DD-PBE0 gives a neutral Cu interstitial in K4RhO5 (I4) (30-atom cell) a calculated gap between filled and empty levels of 1.603 eV, a net spin moment of the cell of 8 μB and a largest spin moment on one atom of 1.318 μB.
PBEsol predicts that a neutral As vacancy (3-fold site) in AlB₅P₄As₂ (No. 156) (36-atom cell) has a calculated gap between filled and empty levels of 0.000 eV.
r2SCAN predicts that a neutral Sb vacancy in double perovskite Cs₂NaSbCl₆ (No. 225) (40-atom cell) has a calculated gap between filled and empty levels of 0.255 eV.
PBEsol predicts that a neutral Cu interstitial in Pb6SnS7 (Immm) (28-atom cell) (remark: doubtful: it relaxed to a cell whose proportions differ from the given one's by over 8%) has a calculated gap between filled and empty levels of 0.000 eV.
LDA gives MnSb4Se7 (C2/m) (remark: not the ground state; doubtful: the moment doesn't fit the electron count, so bands are partly filled on this k-mesh) a calculated gap between filled and empty levels of 0.000 eV.
optB88-vdW predicts that Br substituting for S (site 3 of 5) in Mg4Zn4S5Te3 (P3m1) (1 in 15) has a calculated gap between filled and empty levels of 0.000 eV.
HSEsol predicts that a Cr-on-vanadium substitution in MgV₂P₂O₁₀ (No. 12) (1 in 6) has a calculated gap between filled and empty levels of 2.432 eV, a net spin moment of the cell of 7 μB and a largest spin moment on one atom of 1.664 μB.
PBEsol+D3(BJ) predicts that a neutral Li-on-Sb antisite defect in NaLi₂Sb (No. 225) (32-atom cell) (remark: doubtful: the moment doesn't fit the electron count, so bands are partly filled on this k-mesh) has a calculated gap between filled and empty levels of 0.000 eV.
HISS predicts that FeC6N6H8O2 (C2/m) has a calculated gap between filled and empty levels of 4.584 eV and a largest spin moment on one atom of 3.645 μB.
r2SCAN gives a sheet of Hf3Ti2Se8Te2 a calculated gap between filled and empty levels of 0.000 eV.
r²SCAN+D4 gives a neutral In-on-Sb antisite defect (next to 1 Al and 3 Ga) in In₂Ga₄AlSb₇ (No. 44) (28-atom cell) a calculated gap between filled and empty levels of 0.000 eV.
HSE06 gives a Br-on-O substitution (site 1 of 4) in Sr₄Ti₃O₁₀ (No. 139) (10% Br) a calculated gap between filled and empty levels of 2.111 eV, a net spin moment of the cell of 1 μB and a largest spin moment on one atom of 0.718 μB.
r2SCAN predicts that a neutral As vacancy (8-fold site) in CsZn4As3 (P4/mmm) (32-atom cell) has a calculated gap between filled and empty levels of 0.000 eV.
PBEsol predicts that a Bi-on-Ge substitution (site 2 of 4) in SnGe₂Se₂Te (No. 156) (1 in 12) has a calculated gap between filled and empty levels of 0.000 eV.
HSE06 gives a neutral Zn-on-Hg antisite defect (site 3 of 5) in Hg₅ZnSeTe₅ (No. 1) (36-atom cell) a calculated gap between filled and empty levels of 0.140 eV.
PBEsol gives LiAlSi (F-43m) a calculated gap between filled and empty levels of 0.000 eV.
TM predicts that Mn₃Sn₂S₂ (No. 166) has a calculated gap between filled and empty levels of 0.000 eV.
GW (G0W0 from r²SCAN) gives a Br-on-O substitution in hafnium orthosilicate (No. 141) (1 in 24) a calculated gap between filled and empty levels of 2.914 eV.
rVV10 gives a F-on-O substitution (2-fold site) in CaP₂O₄H₄ (No. 15) (1 in 16) a calculated gap between filled and empty levels of 1.341 eV.
rSCAN gives a Ta-on-Pb substitution in rutile lead(IV) oxide (1 in 8) a calculated gap between filled and empty levels of 0.000 eV.
DD-r²SCANH gives a C-on-O substitution (site 1 of 4) in dimagnesium silicate (No. 36) (1 in 24) a calculated gap between filled and empty levels of 4.638 eV.
WC predicts that a Cd-on-In substitution (7-fold site) in In₂SnSe₃ (No. 11) (25% Cd) has a calculated gap between filled and empty levels of 0.000 eV.
GAM gives Ga₃Al₅N₄P₄ (No. 6) a calculated gap between filled and empty levels of 0.317 eV.
DD-RSH-CAM gives a neutral Ga vacancy (site 1 of 6) in InGa3N4 (P3m1) (48-atom cell) a calculated gap between filled and empty levels of 0.674 eV, a net spin moment of the cell of 3 μB and a largest spin moment on one atom of 0.652 μB.